Calculated properties

WF4(OH)(H2O)⁻ (aq), octahedral, S = 1 by ωB97M-V/SMD//B3LYP-D4 with no outer waters → smallest W–F Wiberg bond index (WBI) 0.52, max. WBI(W–F) 0.57, W–OH Wiberg bond index 0.79, tungsten–water Wiberg bond order (WBO) 0.32